Computed values

| Crystal | Theory | Remark | ΔE for moving the solute from its most stable bulk Au site to the segregation site (negative = downhill) [eV] |
|---|---|---|---|
| H grain-boundary diffusion in fcc Au along the Σ5 (310)[001] symmetric tilt boundary | DFT (PBEsol) | the same calculation in r2SCAN missed its lab check | -0.38 |